Computed values

Q: What does GGA-PBEsol give for Ba2AgCuTe2F2 (P-4m2) (at 3 GPa)?
A: The frequency of the lowest Γ-point optical mode (negative values denote imaginary frequencies) is 12.82 1/cm.

Task: estimate the HSE result for Cd₄HgSSe₄ (R3m) (+0.8% biaxial strain in the (0001) plane).
Answer: frequency of the lowest Γ-point optical mode (negative values denote imaginary frequencies) 22.46 1/cm

Task: estimate the HSE result for Ti₂Cd (I4/mmm) (on the lattice of Ti2Zn).
Answer: frequency of the lowest Γ-point optical mode (negative values denote imaginary frequencies) 192.3 1/cm

Q: What does r²SCAN give for Hg6S5Se (Pmm2)?
A: The frequency of the lowest Γ-point optical mode (negative values denote imaginary frequencies) is 16.51 1/cm.

Task: estimate the GGA-PBEsol result for Rb₃ZnF₆ (P-1).
Answer: frequency of the lowest Γ-point optical mode (negative values denote imaginary frequencies) 39.04 1/cm

Task: estimate the r²SCAN result for Na₃TeF (Pm-3m).
Answer: frequency of the lowest Γ-point optical mode (negative values denote imaginary frequencies) 112.7 1/cm, direction-averaged optical dielectric constant 3.698, static refractive index n(0) averaged over directions 1.923 and birefringence Δn (n_e − n_o) 0.000

Q: What does PET-OMAD-S (machine-learned potential) give for PbLaAgSeTe2 (Cmcm)?
A: The frequency of the lowest Γ-point optical mode (negative values denote imaginary frequencies) is 18.20 1/cm.

When unstrained BaSiO3 (P212121) is measured, the refractive index is 1.67.
Q: What does r²SCAN give for 9R perovskite barium metasilicate (+2.4% biaxial strain in the (11-20) plane, other dimensions held)?
A: The frequency of the lowest Γ-point optical mode (negative values denote imaginary frequencies) is -222.5 1/cm, the direction-averaged optical dielectric constant is 3.652 and the static refractive index n(0) averaged over directions is 1.911.

Q: What does rigid-ion Morse (force field) give for nickel orthosilicate spinel (-1.6% biaxial strain in the (110) plane)?
A: The frequency of the lowest Γ-point optical mode (negative values denote imaginary frequencies) is 162.2 1/cm.

Q: What does GGA-PBEsol give for C15 TiCr₂?
A: The frequency of the lowest Γ-point optical mode (negative values denote imaginary frequencies) is 235.3 1/cm.

Q: What does r²SCAN give for Al3As2Sb (P3m1) (at 4 GPa)?
A: The frequency of the lowest Γ-point optical mode (negative values denote imaginary frequencies) is 36.47 1/cm, the isotropic average of the lattice thermal conductivity tensor at 300 K is 30.21 W m⁻¹ K⁻¹, the in-plane (⊥ c) lattice thermal conductivity at 300 K is 37.07 W m⁻¹ K⁻¹ and the average lattice thermal conductivity of the isotopically pure crystal at 300 K is 30.44 W m⁻¹ K⁻¹.

Q: What does HSE give for ScZrGa (I4mm) (on the lattice of ScZrAl)?
A: The frequency of the lowest Γ-point optical mode (negative values denote imaginary frequencies) is 146.4 1/cm.

Task: estimate the PET-MAD-S 1.6 (machine-learned potential) result for orthorhombic platinum silicide (Pnma) (+6.75% shear strain between [010] and [100]).
Answer: frequency of the lowest Γ-point optical mode (negative values denote imaginary frequencies) 14.67 1/cm

Q: What does r²SCAN give for BaAgBiSe₃ (P2₁/m)?
A: The frequency of the lowest Γ-point optical mode (negative values denote imaginary frequencies) is 31.65 1/cm, the isotropic average of the lattice thermal conductivity tensor at 300 K is 0.805 W m⁻¹ K⁻¹ and the average lattice thermal conductivity of the isotopically pure crystal at 300 K is 0.806 W m⁻¹ K⁻¹.

Task: estimate the GGA-PBEsol result for In₂Al₃P₅ (I-4m2) (at 1 GPa).
Answer: frequency of the lowest Γ-point optical mode (negative values denote imaginary frequencies) 56.08 1/cm

Q: What does HSE give for ScCdPd4 (F-43m)?
A: The frequency of the lowest Γ-point optical mode (negative values denote imaginary frequencies) is -60.87 1/cm.